Simulation summary

gaseous Ge(OEt)2 by PBE0-D3(BJ) → shortest Ge-O bond in the coordination sphere of the central atom 1.769 Å, max. Ge-O bond length (central atom to ligand) 1.794 Å, central Ge atomic charge from intrinsic atomic orbitals 0.81 e, QTAIM atomic charge q(Ge) at the central atom 1.27 e
gaseous [Ge(OtBu)2]2 by PBE0-D3(BJ) → shortest Ge-O bond in the coordination sphere of the central atom 1.822 Å, max. Ge-O bond length (central atom to ligand) 1.982 Å, central Ge atomic charge from intrinsic atomic orbitals 0.75 e, QTAIM atomic charge q(Ge) at the central atom 1.32 e, intramolecular distance between the two central atoms 3.162 Å
gaseous Ge(OH)(dmap), name: (1-dimethylamino-2-propoxo)(hydroxo)germanium by ωB97X-D3(BJ) → shortest centre–ligand Ge–O bond distance 1.827 Å, longest Ge(center)–O(ligand) distance 1.844 Å, Ge–N separation 2.186 Å, min ∠N-Ge-O 81 °, widest angle at germanium between Ge–N and Ge–O bonds 88 °, ∠O–Ge–O 98 °
gaseous Ge(dmamp)2, dmamp: 1-dimethylamino-2-methyl-2-propoxo by PBE0-D3(BJ) → shortest Ge-O bond in the coordination sphere of the central atom 1.848 Å, max. Ge-O bond length (central atom to ligand) 1.872 Å, shortest Ge-N bond in the coordination sphere of the central atom 2.320 Å, max. Ge-N bond length (central atom to ligand) 2.536 Å, central Ge atomic charge from intrinsic atomic orbitals 0.65 e, QTAIM atomic charge q(Ge) at the central atom 1.25 e
gaseous GeO(OH)2⁺, doublet, cation of: dihydroxooxogermanium by ωB97X-D3(BJ) → shortest centre–ligand Ge–O bond distance 1.694 Å, longest Ge(center)–O(ligand) distance 1.742 Å, smallest ∠(O–Ge–O) 116 °, largest oxygen–germanium–oxygen bond angle 122 °
gaseous Ge(OEt)3⁻, singlet, anion of: triethoxogermanium by ωB97X-D3(BJ) → shortest centre–ligand Ge–O bond distance 1.866 Å, longest Ge(center)–O(ligand) distance 1.898 Å, smallest ∠(O–Ge–O) 93 °, largest oxygen–germanium–oxygen bond angle 100 °
gaseous Ge(thd)2, thd: 2,2,6,6-tetramethyl-3,5-heptanedionato by PBE0-D3(BJ) → shortest Ge-O bond in the coordination sphere of the central atom 1.946 Å, max. Ge-O bond length (central atom to ligand) 2.155 Å, central Ge atomic charge from intrinsic atomic orbitals 0.83 e, QTAIM atomic charge q(Ge) at the central atom 1.41 e
gaseous [Ge(OH)2]2 by PBE0-D3(BJ) → shortest Ge-O bond in the coordination sphere of the central atom 1.786 Å, max. Ge-O bond length (central atom to ligand) 2.040 Å, central Ge atomic charge from intrinsic atomic orbitals 0.82 e, QTAIM atomic charge q(Ge) at the central atom 1.33 e, intramolecular distance between the two central atoms 3.120 Å
gaseous Ge(OAc)2 by PBE0-D3(BJ) → shortest Ge-O bond in the coordination sphere of the central atom 1.972 Å, max. Ge-O bond length (central atom to ligand) 2.213 Å, central Ge atomic charge from intrinsic atomic orbitals 0.86 e, QTAIM atomic charge q(Ge) at the central atom 1.35 e